Simulation summary

With a mean-field microkinetic model on RPBE//rev-vdW-DF2 (worse than guessing on published processes), we obtain for thermal ALD of NbSi2 on Si-terminated NbSi2(10-12) from NbI5, then SiH2Cl2 (doses: 10 Pa for 2 s then 100 Pa for 10 s, with 5 s purges) (remark: this model missed its lab check; saturation is unsure, as dense layers rebuild the surface; etching; that may be false, as this functional puts deposition too far uphill; the amount may depend on the film's assumed reach) a net Nb growth per cycle (200 °C) of -5.0 atoms/nm², a net Si growth per cycle (200 °C) of -10 atoms/nm², a net Nb growth per cycle (300 °C) of -5.0 atoms/nm², a net Si growth per cycle (300 °C) of -10 atoms/nm², a net Nb growth per cycle (400 °C) of -5.0 atoms/nm² and a net Si growth per cycle (400 °C) of -10 atoms/nm².